Simulation summary

Within r2SCAN-D4//ωB97X-D3(BJ), the gas-phase dissociative ionization e⁻ + SbCl → Sb⁺ + Cl + 2 e⁻ (remark: not checked against measurements; an atom's spin-orbit lowering may be too small) is found to have a thermochemical threshold energy at 0 K of 12.09 eV.
the gas-phase EI fragmentation pathway SF5Br + e⁻ → SF5 + Br⁺ + 2e⁻ was studied in ωB97M-V//ωB97X-D3(BJ) (remark: not checked against measurements), where its thermochemical threshold energy at 0 K equals 13.53 eV.
the gas-phase dissociative electron attachment e⁻ + In(MeCp) → In + MeCp⁻ was studied in r2SCAN-D4//ωB97X-D3(BJ) (remark: not checked against measurements), where its thermochemical threshold energy at 0 K equals 1.48 eV.
Within PBE0-D3(BJ)//ωB97X-D3(BJ), the gas-phase dissociative ionization e⁻ + SnMe2(SiH3) → SnMe(SiH3) + CH3⁺ + 2 e⁻ (remark: not checked against measurements) is found to have a thermochemical threshold energy at 0 K of 11.82 eV.
the electron-attachment-induced cleavage of vapor-phase ZnFCl into neutral ZnCl and the atomic fluorine anion was studied in r2SCAN-D4//ωB97X-D3(BJ) (remark: not checked against measurements), where its thermochemical threshold energy at 0 K equals 1.83 eV.
Within CCSD(T)//ωB97X-D3(BJ), the electron-attachment-induced cleavage of vapor-phase Hf(O)H into neutral HfH and the atomic oxygen anion (remark: not checked against measurements) is found to have a thermochemical threshold energy at 0 K of 6.33 eV.
Within PBE0-D3(BJ)//ωB97X-D3(BJ), the gas-phase dissociative ionization e⁻ + PGMEA → CH3CHOC(O)CH3 + CH2OMe⁺ + 2 e⁻ (parent molecule: 1-methoxy-2-propyl acetate) is found to have a thermochemical threshold energy at 0 K of 10.48 eV.
the electron-attachment-induced cleavage of vapor-phase ZrFCl2 into neutral ZrCl2 and the atomic fluorine anion was studied in B2GP-PLYP-D3(BJ)//ωB97X-D3(BJ) (remark: not checked against measurements), where its thermochemical threshold energy at 0 K equals 3.46 eV.